| Crystal | Space group | Case | Method | Remark | Isotropic part of the ²⁹Si hyperfine tensor [MHz] | Axial component b of the ²⁹Si hyperfine tensor (A∥ = a + 2b) [MHz] |
|---|---|---|---|---|---|---|
| diamond cubic Si | Fd-3m | Se on Si's site next to Se on Si's site, charge +1, spin 1/2, about D3d symmetry, nucleus: Si with 4 Si at 2.35 to 2.36 Å, 3.86 Å from the atom with the most spin, mean of 6 alike | r2SCAN on HSE06 geometries | probably depends on the cell's size; sensitive to the k-mesh; the isotropic part lacks core polarization | -13.9 | -0.50 |